Q: What does r2SCAN+U give for perovskite NdNiO3 (#62)?
A: The ε_2^inter(0.5 eV) is 4.4, the ε_2^inter(0.75 eV) is 5.1, the ε_2^inter(1 eV) is 7.8, the ε_2^inter(1.25 eV) is 8.0, the ε_2^inter(1.5 eV) is 5.8 and the ε_2^inter(2 eV) is 3.4.

Task: estimate the r2SCAN+U+rVV10 result for Br6PbTiTl (#1).
Answer: net magnetic moment μ 0.11 Bohr magnetons per atom